{"compound": "monoclinic Sn3CoKO8", "space_group": "Cm, No. 8", "method": "PBE+U", "energy of formation [eV/atom]": -1.92}
{"compound": "monoclinic AlGa2NAs2", "space_group": "Cm, No. 8", "method": "r²SCAN", "energy of formation [eV/atom]": -0.47}
{"compound": "Nb3SnS8", "space_group": "R3m", "method": "TPSS", "remark": "doubtful: it includes the strain energy of another functional's geometry", "energy of formation [eV/atom]": -0.69}
{"compound": "Pb2ZrTiO6", "space_group": "R3m", "method": "SCAN", "remark": "doubtful: it includes the strain energy of another functional's geometry", "energy of formation [eV/atom]": -2.69}
{"compound": "triclinic Te2Se7", "space_group": "P1, No. 1", "method": "PET-OMAD-S (machine-learned potential)", "energy of formation [eV/atom]": 0.00}
{"compound": "B2 CoFe", "space_group": "Pm-3m, No. 221", "method": "GGA-PBEsol", "energy of formation [eV/atom]": -0.03}
{"compound": "trigonal Cd5PbSeTe5", "space_group": "P3m1, No. 156", "method": "GGA-PBE", "energy of formation [eV/atom]": -0.43}
{"compound": "rocksalt hafnium carbide", "space_group": "Fm-3m, No. 225", "measured": "formation enthalpy -227 kJ/mol (298 K, combustion calorimetry)", "method": "PBEsol+SOC", "remark": "doubtful: it includes the strain energy of another functional's geometry", "energy of formation [eV/atom]": -1.02}
{"compound": "hexagonal FeCuP", "space_group": "P-62m, No. 189", "method": "PET-OMat-S (machine-learned potential)", "energy of formation [eV/atom]": -0.06}
{"compound": "orthorhombic NbW2TiSi4", "space_group": "Pmm2, No. 25", "method": "r²SCAN", "energy of formation [eV/atom]": -0.19}
{"compound": "rhombohedral Fe2BiScO6", "space_group": "R3, No. 146", "system": "spin-polarized, FM", "method": "GGA-PBE", "energy of formation [eV/atom]": -1.69}
{"compound": "orthorhombic TaTi4N5", "space_group": "Immm, No. 71", "method": "GGA-PBEsol", "energy of formation [eV/atom]": -1.80}
{"compound": "tetragonal Pb3CGe2", "space_group": "I-4m2, No. 119", "method": "r2SCAN+rVV10", "energy of formation [eV/atom]": 0.78}
{"compound": "tetragonal Ti2ZrNbO8", "space_group": "I-4m2, No. 119", "method": "AM05", "remark": "doubtful: it includes the strain energy of another functional's geometry", "energy of formation [eV/atom]": -2.84}
{"compound": "rhombohedral ordered Cd0.625Hg0.375S0.5Se0.5", "space_group": "R3m, No. 160", "method": "GGA-PBE", "energy of formation [eV/atom]": -0.45}
{"compound": "tetragonal BaReSbBi", "space_group": "I4/mmm, No. 139", "method": "PW91", "energy of formation [eV/atom]": 0.01}